Calculated properties

When gaseous Ni(EtCp)(HCOO) is calculated with r2SCAN-D4//ωB97X-D3(BJ) (remark: the singlet is spin-contaminated, so the true gap may be twice this), the E_S − E_T is 13.1 kJ mol⁻¹.